Calculations on CaPbCl$_4$ (I4$_1$/amd, #141) with a fit to the RPA's screening (on r²SCAN's bands) yield a screening parameter of 1.25 Å⁻¹.